DFT-r2SCAN run on monoclinic Sr8RhAu2 [C2/m, monoclinic] finished: 4d-projected local density of states at the Fermi level per eV per strontium atom = 0.60, 4d-projected local density of states at the Fermi level per eV per rhodium atom = 0.14, 5d-projected local density of states at the Fermi level per eV per gold atom = 0.025
DFT-r2SCAN run on CoP3 [Im-3] finished: 3d-projected local density of states at the Fermi level per eV per cobalt atom = 0.029, 3p-projected local density of states at the Fermi level per eV per phosphorus atom = 0.005
DFT-r2SCAN run on orthorhombic CrMnRu4 [Amm2, orthorhombic] finished: 3d-projected local density of states at the Fermi level per eV per chromium atom = 0.79, 3d-projected local density of states at the Fermi level per eV per manganese atom = 0.56, 4d-projected local density of states at the Fermi level per eV per ruthenium atom = 0.83
DFT-r2SCAN run on rhombohedral Zr2Nb3W [R-3m, rhombohedral] finished: 4d-projected local density of states at the Fermi level per eV per zirconium atom = 1.49, 4d-projected local density of states at the Fermi level per eV per niobium atom = 1.34, 5d-projected local density of states at the Fermi level per eV per tungsten atom = 0.75
DFT-r2SCAN run on La3YGa4 [P4/mmm] finished: 5d-projected local density of states at the Fermi level per eV per lanthanum atom = 0.51, 4f-projected local density of states at the Fermi level per eV per lanthanum atom = 0.072, 4d-projected local density of states at the Fermi level per eV per yttrium atom = 0.38, 4s-projected local density of states at the Fermi level per eV per gallium atom = 0.039, 4p-projected local density of states at the Fermi level per eV per gallium atom = 0.23
DFT-r2SCAN run on orthorhombic TmRhB4 [Pbam, orthorhombic] finished: 5d-projected local density of states at the Fermi level per eV per thulium atom = 0.24, 4d-projected local density of states at the Fermi level per eV per rhodium atom = 0.46, 2p-projected local density of states at the Fermi level per eV per boron atom = 0.13
DFT-r2SCAN run on cubic HfTiCoNi [F-43m, cubic] finished: 5d-projected local density of states at the Fermi level per eV per hafnium atom = 0.67, 3d-projected local density of states at the Fermi level per eV per titanium atom = 1.06, 3d-projected local density of states at the Fermi level per eV per cobalt atom = 0.27, 3d-projected local density of states at the Fermi level per eV per nickel atom = 0.60
DFT-r2SCAN run on Rh4SiAs3 [Pm] finished: 4d-projected local density of states at the Fermi level per eV per rhodium atom = 0.45, 3p-projected local density of states at the Fermi level per eV per silicon atom = 0.12, 4s-projected local density of states at the Fermi level per eV per arsenic atom = 0.058, 4p-projected local density of states at the Fermi level per eV per arsenic atom = 0.22
DFT-r2SCAN run on tetragonal TiNbGe2Sb2 [P4mm, tetragonal] finished: 3d-projected local density of states at the Fermi level per eV per titanium atom = 0.77, 4d-projected local density of states at the Fermi level per eV per niobium atom = 0.63, 4s-projected local density of states at the Fermi level per eV per germanium atom = 0.011, 4p-projected local density of states at the Fermi level per eV per germanium atom = 0.098, 5s-projected local density of states at the Fermi level per eV per antimony atom = 0.008, 5p-projected local density of states at the Fermi level per eV per antimony atom = 0.13
DFT-r2SCAN run on tetragonal FeRh8 [I4/mmm, tetragonal] finished: 3d-projected local density of states at the Fermi level per eV per iron atom = 0.53, 4d-projected local density of states at the Fermi level per eV per rhodium atom = 1.25
DFT-r2SCAN run on L21 LaAg2In finished: 5d-projected local density of states at the Fermi level per eV per lanthanum atom = 0.67, 4f-projected local density of states at the Fermi level per eV per lanthanum atom = 0.057, 4d-projected local density of states at the Fermi level per eV per silver atom = 0.041, 5s-projected local density of states at the Fermi level per eV per indium atom = 0.014, 5p-projected local density of states at the Fermi level per eV per indium atom = 0.46
DFT-r2SCAN run on cubic MgNi4In [F-43m, cubic] finished: 3d-projected local density of states at the Fermi level per eV per nickel atom = 1.06, 5s-projected local density of states at the Fermi level per eV per indium atom = 0.17, 5p-projected local density of states at the Fermi level per eV per indium atom = 0.34
DFT-r2SCAN run on orthorhombic NdCu4P2 [Pnnm, orthorhombic] finished: 5d-projected local density of states at the Fermi level per eV per neodymium atom = 0.30, 3d-projected local density of states at the Fermi level per eV per copper atom = 0.073, 3p-projected local density of states at the Fermi level per eV per phosphorus atom = 0.17
DFT-r2SCAN run on tetragonal LaMg4Zn8 [I4/mmm, tetragonal] finished: 5d-projected local density of states at the Fermi level per eV per lanthanum atom = 0.65, 4f-projected local density of states at the Fermi level per eV per lanthanum atom = 0.091, 3d-projected local density of states at the Fermi level per eV per zinc atom = 0.005
DFT-r2SCAN run on VNi5Ir6 [Immm] finished: 3d-projected local density of states at the Fermi level per eV per vanadium atom = 0.66, 3d-projected local density of states at the Fermi level per eV per nickel atom = 0.86, 5d-projected local density of states at the Fermi level per eV per iridium atom = 0.89
DFT-r2SCAN run on TiNbC [R-3m] finished: 3d-projected local density of states at the Fermi level per eV per titanium atom = 0.76, 4d-projected local density of states at the Fermi level per eV per niobium atom = 0.65, 2p-projected local density of states at the Fermi level per eV per carbon atom = 0.094
DFT-r2SCAN run on cubic BaSr7Nb8O24 [Pm-3m, cubic] finished: 5d-projected local density of states at the Fermi level per eV per barium atom = 0.062, 4d-projected local density of states at the Fermi level per eV per strontium atom = 0.050, 4d-projected local density of states at the Fermi level per eV per niobium atom = 1.02, 2p-projected local density of states at the Fermi level per eV per oxygen atom = 0.057
DFT-r2SCAN run on Rh3Ir2Pt3 [Immm] finished: 4d-projected local density of states at the Fermi level per eV per rhodium atom = 1.39, 5d-projected local density of states at the Fermi level per eV per iridium atom = 1.24, 5d-projected local density of states at the Fermi level per eV per platinum atom = 0.90
DFT-r2SCAN run on rhombohedral Hf2Ti2Nb3 [R-3m, rhombohedral] finished: 5d-projected local density of states at the Fermi level per eV per hafnium atom = 0.93, 3d-projected local density of states at the Fermi level per eV per titanium atom = 1.02, 4d-projected local density of states at the Fermi level per eV per niobium atom = 1.18
DFT-r2SCAN run on trigonal BaSrPtAu [P3m1, trigonal] finished: 5d-projected local density of states at the Fermi level per eV per barium atom = 0.53, 4d-projected local density of states at the Fermi level per eV per strontium atom = 0.31, 5d-projected local density of states at the Fermi level per eV per platinum atom = 0.12, 5d-projected local density of states at the Fermi level per eV per gold atom = 0.045
DFT-r2SCAN run on TaNbGe [Fmmm] finished: 5d-projected local density of states at the Fermi level per eV per tantalum atom = 0.73, 4d-projected local density of states at the Fermi level per eV per niobium atom = 0.90, 4s-projected local density of states at the Fermi level per eV per germanium atom = 0.009, 4p-projected local density of states at the Fermi level per eV per germanium atom = 0.066
DFT-r2SCAN run on Zr5Ga2C3 [R-3m] finished: 4d-projected local density of states at the Fermi level per eV per zirconium atom = 0.40, 4s-projected local density of states at the Fermi level per eV per gallium atom = 0.024, 4p-projected local density of states at the Fermi level per eV per gallium atom = 0.19, 2p-projected local density of states at the Fermi level per eV per carbon atom = 0.043
DFT-r2SCAN run on tetragonal CaLaS2 [P4/mmm, tetragonal] finished: 3d-projected local density of states at the Fermi level per eV per calcium atom = 0.26, 5d-projected local density of states at the Fermi level per eV per lanthanum atom = 0.69, 4f-projected local density of states at the Fermi level per eV per lanthanum atom = 0.14, 3p-projected local density of states at the Fermi level per eV per sulfur atom = 0.035
r2SCAN+rVV10 run on hexagonal Ba2AgAuSb2 [P-6m2, hexagonal] finished: 5d-projected local density of states at the Fermi level per eV per barium atom = 0.005, 4d-projected local density of states at the Fermi level per eV per silver atom = 0.004, 5d-projected local density of states at the Fermi level per eV per gold atom = 0.007, 5s-projected local density of states at the Fermi level per eV per antimony atom = 0.001, 5p-projected local density of states at the Fermi level per eV per antimony atom = 0.025
DFT-r2SCAN run on tetragonal Sm9Sb5O5 [P4/n, tetragonal] finished: 5d-projected local density of states at the Fermi level per eV per samarium atom = 0.43, 5s-projected local density of states at the Fermi level per eV per antimony atom = 0.004, 5p-projected local density of states at the Fermi level per eV per antimony atom = 0.071, 2p-projected local density of states at the Fermi level per eV per oxygen atom = 0.027
DFT-r2SCAN run on monoclinic YNi9Si3 [C2/m, monoclinic] finished: 4d-projected local density of states at the Fermi level per eV per yttrium atom = 0.37, 3d-projected local density of states at the Fermi level per eV per nickel atom = 0.69, 3p-projected local density of states at the Fermi level per eV per silicon atom = 0.33
DFT-r2SCAN run on Y6C2AsSe3 [C2/m] finished: 4d-projected local density of states at the Fermi level per eV per yttrium atom = 0.30, 2p-projected local density of states at the Fermi level per eV per carbon atom = 0.045, 4s-projected local density of states at the Fermi level per eV per arsenic atom = 0.001, 4p-projected local density of states at the Fermi level per eV per arsenic atom = 0.055, 4p-projected local density of states at the Fermi level per eV per selenium atom = 0.037
DFT-r2SCAN run on hexagonal Sc3RhPdGa3Ge [P-6, hexagonal] finished: 3d-projected local density of states at the Fermi level per eV per scandium atom = 0.62, 4d-projected local density of states at the Fermi level per eV per rhodium atom = 0.30, 4d-projected local density of states at the Fermi level per eV per palladium atom = 0.11, 4s-projected local density of states at the Fermi level per eV per gallium atom = 0.025, 4p-projected local density of states at the Fermi level per eV per gallium atom = 0.37, 4s-projected local density of states at the Fermi level per eV per germanium atom = 0.008
DFT-r2SCAN run on tetragonal Sc3TiCu4 [P4/mmm, tetragonal] finished: 3d-projected local density of states at the Fermi level per eV per scandium atom = 0.70, 3d-projected local density of states at the Fermi level per eV per titanium atom = 1.04, 3d-projected local density of states at the Fermi level per eV per copper atom = 0.096
r2SCAN+rVV10 run on monoclinic LiTl3U2S6 [C2/m, monoclinic] finished: 6s-projected local density of states at the Fermi level per eV per thallium atom = 0.001, 6p-projected local density of states at the Fermi level per eV per thallium atom = 0.012, 6d-projected local density of states at the Fermi level per eV per uranium atom = 0.061, 5f-projected local density of states at the Fermi level per eV per uranium atom = 0.86, 3p-projected local density of states at the Fermi level per eV per sulfur atom = 0.033
DFT-r2SCAN run on tetragonal Y2TiRuSi2 [P-4m2, tetragonal] finished: 4d-projected local density of states at the Fermi level per eV per yttrium atom = 0.52, 3d-projected local density of states at the Fermi level per eV per titanium atom = 0.76, 4d-projected local density of states at the Fermi level per eV per ruthenium atom = 0.68, 3p-projected local density of states at the Fermi level per eV per silicon atom = 0.16
DFT-r2SCAN run on TmNi2Al3 [P6/mmm] finished: 5d-projected local density of states at the Fermi level per eV per thulium atom = 0.54, 3d-projected local density of states at the Fermi level per eV per nickel atom = 0.30, 3p-projected local density of states at the Fermi level per eV per aluminum atom = 0.21